First-principles data

We ran r2SCAN+rVV10 on a free-standing (001) film of 8 cation layers cut from polar orthorhombic (Pca21) Hf0.5Zr0.5O2 (polar axis c, Hf and Zr in alternate planes, with 2 H2O taken up on each face and 1 × (H⁺ taken off on the positive face and H⁺ added on the negative face) per 26 Å² cell) (remark: not checked against measurements) and found that its mean bond length in cation layer 7 (counted from the polarization's positive face) is 2.139 Å and its mean bond length in cation layer 8 (counted from the polarization's positive face) is 2.138 Å.
When an unsupported (011) nanosheet comprising 8 cationic layers of orthorhombic Pca21-ZrO2 (polarization along c, 1 NH2⁻ adsorbed on the positive surface and 1 H⁺ on the negative surface per 38 Å² cell) is calculated with r2SCAN+rVV10 (remark: not checked against measurements), the mean bond length in cation layer 7 (counted from the polarization's positive face) is 2.154 Å and the mean bond length in cation layer 8 (counted from the polarization's positive face) is 2.095 Å.
We ran r2SCAN+rVV10 on an unsupported (101) nanosheet comprising 8 cationic layers of orthorhombic Pca21-HfO2 (polarization along c, fluorine substituted for oxygen 2:1 on both surfaces, 1 O replaced per surface per 36 Å² cell) (remark: not checked against measurements; it may have no barrier to the lower form; only metastable) and found that its mean bond length in cation layer 7 (counted from the polarization's positive face) is 2.107 Å and its mean bond length in cation layer 8 (counted from the polarization's positive face) is 2.058 Å.